DFT results

r2SCAN gives S_Al at the Σ3 (112)[1-10] STGB in CsCl-type RuAl (substituting on the most compressed Al site, one solute atom per 0.87 nm²) (remark: not checked against measurements; the host has moments that may be an artifact) an E_seg relative to a substitutional site in bulk RuAl (negative if bound) of 0.13 eV.